DFT results

Crystal, Case, Functional, Remark, "E_seg at the most stable site (reference: most stable site in bulk Ir, negative = bound) [eV]"
tin-containing Σ = 3 (112)[1-10] symmetrical tilt boundary in face-centred cubic Ir, 1.38 solute atoms per nm², RPBE, the same calculation in r2SCAN missed its lab check, -0.58